First-principles data

crystal & symmetry & functional & result \\
\hline
Mg2Au4Sn & C2/m & DFT-r2SCAN & electrons per atom (filled shells, Au 5d) 9.8; band centre from the Fermi level (filled shells, Au 5d) -4.99 eV; electrons per atom (filled shells, Sn 5s) 1.7; band centre from the Fermi level (filled shells, Sn 5s) -7.63 eV; electrons per atom (filled shells, Sn 5p) 3.3; band centre from the Fermi level (filled shells, Sn 5p) -3.98 eV \\
orthorhombic TiCu$_{3}$O$_{4}$ & Pnnm & r2SCAN+U & electrons per atom (filled shells, Cu 3d) 9.5; band centre from the valence band top (filled shells, Cu 3d) -2.63 eV; electrons per atom (filled shells, Ti 3d) 1.9; band centre from the valence band top (filled shells, Ti 3d) -4.47 eV; electrons per atom (filled shells, O 2p) 5.1; band centre from the valence band top (filled shells, O 2p) -3.99 eV \\
orthorhombic La$_{2}$Te$_{2}$S & Ibam & r2SCAN+rVV10 & electrons per atom (filled shells, La 5d) 1.8; electrons per atom (filled shells, La 4f) 0.2; band centre from the valence band top (filled shells, La 4f) -1.57 eV; electrons per atom (filled shells, Te 5s) 1.7; band centre from the valence band top (filled shells, Te 5s) -10.24 eV; electrons per atom (filled shells, Te 5p) 4.6 \\
monoclinic AuTeSe & P2/c & r2SCAN+rVV10 & electrons per atom (filled shells, Au 5d) 9.5; band centre from the Fermi level (filled shells, Au 5d) -4.66 eV; electrons per atom (filled shells, Te 5s) 1.9; band centre from the Fermi level (filled shells, Te 5s) -11.36 eV; electrons per atom (filled shells, Te 5p) 4.1; band centre from the Fermi level (filled shells, Te 5p) -3.32 eV \\
triclinic C$_{10}$H$_{7}$O$_{5}$W & P$\bar{1}$ & r2SCAN+rVV10 & electrons per atom (filled shells, W 5d) 4.8; band centre from the valence band top (filled shells, W 5d) -2.40 eV; electrons per atom (filled shells, H 1s) 0.7; band centre from the valence band top (filled shells, H 1s) -6.29 eV; electrons per atom (filled shells, C 2p) 2.5; band centre from the valence band top (filled shells, C 2p) -5.57 eV \\
orthorhombic NiVNb & Imma & DFT-r2SCAN & electrons per atom (filled shells, Nb 4d) 4.3; band centre from the Fermi level (filled shells, Nb 4d) -2.04 eV; electrons per atom (filled shells, V 3d) 4.0; band centre from the Fermi level (filled shells, V 3d) -1.83 eV; electrons per atom (filled shells, Ni 3d) 8.7; band centre from the Fermi level (filled shells, Ni 3d) -2.67 eV \\
tetragonal Sc$_{4}$Ge$_{2}$N & I4/mmm & DFT-r2SCAN & electrons per atom (filled shells, N 2p) 4.2; band centre from the Fermi level (filled shells, N 2p) -4.72 eV \\
trigonal AlGaAg & P3m1 & DFT-r2SCAN & electrons per atom (filled shells, Al 3p) 2.2; band centre from the Fermi level (filled shells, Al 3p) -4.34 eV \\
rhombohedral Al$_{2}$ZnPdSc$_{4}$ & R$\bar{3}$m & DFT-r2SCAN & electrons per atom (filled shells, Sc 3d) 1.9; band centre from the Fermi level (filled shells, Sc 3d) -1.85 eV; electrons per atom (filled shells, Pd 4d) 9.2; band centre from the Fermi level (filled shells, Pd 4d) -3.51 eV; electrons per atom (filled shells, Zn 3d) 9.9; band centre from the Fermi level (filled shells, Zn 3d) -7.33 eV \\
K4CoMo4O15 & P-1 & r2SCAN+U & electrons per atom (filled shells, O 2p) 4.8; band centre from the valence band top (filled shells, O 2p) -2.52 eV \\
orthorhombic Al$_{5}$Ru$_{6}$Fe & Cmmm & DFT-r2SCAN & electrons per atom (filled shells, Fe 3d) 6.4; band centre from the Fermi level (filled shells, Fe 3d) -3.36 eV; electrons per atom (filled shells, Ru 4d) 7.6; band centre from the Fermi level (filled shells, Ru 4d) -2.27 eV; electrons per atom (filled shells, Al 3p) 2.0; band centre from the Fermi level (filled shells, Al 3p) -3.69 eV \\
triclinic Co$_{5}$NiMgO$_{12}$ & P1 & r2SCAN+U+rVV10 & electrons per atom (filled shells, Ni 3d) 8.0; band centre from the valence band top (filled shells, Ni 3d) -3.70 eV; electrons per atom (filled shells, Co 3d) 7.0; band centre from the valence band top (filled shells, Co 3d) -2.90 eV; electrons per atom (filled shells, O 2p) 4.9; band centre from the valence band top (filled shells, O 2p) -3.22 eV \\
orthorhombic VTi$_{3}$ & Cmcm & DFT-r2SCAN & electrons per atom (filled shells, Ti 3d) 3.0; band centre from the Fermi level (filled shells, Ti 3d) -1.08 eV; electrons per atom (filled shells, V 3d) 3.9; band centre from the Fermi level (filled shells, V 3d) -1.34 eV \\
orthorhombic CuLaSr & Pmma & DFT-r2SCAN & electrons per atom (filled shells, La 5d) 2.5; band centre from the Fermi level (filled shells, La 5d) -1.52 eV; electrons per atom (filled shells, La 4f) 0.1; band centre from the Fermi level (filled shells, La 4f) -1.51 eV; electrons per atom (filled shells, Cu 3d) 9.7; band centre from the Fermi level (filled shells, Cu 3d) -3.27 eV \\
CsGeTaSe5 & P-1 & r2SCAN+rVV10 & electrons per atom (filled shells, Cs 5p) 6.0; band centre from the valence band top (filled shells, Cs 5p) -7.82 eV; electrons per atom (filled shells, Ge 4s) 1.3; band centre from the valence band top (filled shells, Ge 4s) -9.22 eV; electrons per atom (filled shells, Ge 4p) 2.3; electrons per atom (filled shells, Ta 5d) 3.6 \\
trigonal CoAs$_{2}$O$_{6}$ & P$\bar{3}$1m & r2SCAN+U & electrons per atom (filled shells, O 2p) 5.0; band centre from the valence band top (filled shells, O 2p) -3.25 eV \\
rhombohedral Sc$_{8}$CP$_{3}$Se$_{3}$ & R$\bar{3}$m & DFT-r2SCAN & electrons per atom (filled shells, Se 4p) 4.8; band centre from the Fermi level (filled shells, Se 4p) -4.66 eV \\
CaHf3Zr2N6 & C2/m & DFT-r2SCAN & electrons per atom (filled shells, Hf 5d) 2.2; band centre from the Fermi level (filled shells, Hf 5d) -4.87 eV; electrons per atom (filled shells, Zr 4d) 2.5; band centre from the Fermi level (filled shells, Zr 4d) -3.80 eV; electrons per atom (filled shells, N 2p) 4.2; band centre from the Fermi level (filled shells, N 2p) -4.99 eV \\
triclinic MnGeO & P1 & DFT-r2SCAN & electrons per atom (filled shells, O 2p) 5.1; band centre from the Fermi level (filled shells, O 2p) -5.07 eV \\
monoclinic C$_{14}$H$_{10}$CdN$_{6}$O$_{6}$ & C2/c & r2SCAN+rVV10 & electrons per atom (filled shells, Cd 4d) 10; band centre from the valence band top (filled shells, Cd 4d) -6.23 eV; electrons per atom (filled shells, C 2p) 2.6; band centre from the valence band top (filled shells, C 2p) -5.09 eV; electrons per atom (filled shells, O 2p) 4.5; band centre from the valence band top (filled shells, O 2p) -3.01 eV \\
tetragonal PdFe & P4/nmm & DFT-r2SCAN & electrons per atom (filled shells, Fe 3d) 6.6; band centre from the Fermi level (filled shells, Fe 3d) -3.38 eV; electrons per atom (filled shells, Pd 4d) 9.3; band centre from the Fermi level (filled shells, Pd 4d) -3.13 eV \\
cubic FeSr$_{2}$H$_{6}$ & Fm$\bar{3}$m & DFT-r2SCAN & electrons per atom (filled shells, Fe 3d) 7.2; band centre from the valence band top (filled shells, Fe 3d) -0.58 eV; electrons per atom (filled shells, H 1s) 1.4; band centre from the valence band top (filled shells, H 1s) -3.38 eV \\
tetragonal ZnMgCa$_{2}$ & P4/mmm & DFT-r2SCAN & electrons per atom (filled shells, Zn 3d) 10; band centre from the Fermi level (filled shells, Zn 3d) -7.13 eV \\
tetragonal BiAc$_{2}$HO & I$\bar{4}$m2 & DFT-r2SCAN & electrons per atom (filled shells, Ac 6d) 1.6; band centre from the Fermi level (filled shells, Ac 6d) -3.29 eV; electrons per atom (filled shells, Ac 5f) 0.4; band centre from the Fermi level (filled shells, Ac 5f) -3.06 eV; electrons per atom (filled shells, Bi 6s) 1.6; band centre from the Fermi level (filled shells, Bi 6s) -10.07 eV \\